Calculations on C2H5NO2 (P1) (at 4 GPa) with r2SCAN+D3(BJ) yield an enthalpy relative to the P31 structure of 0.870 meV/atom.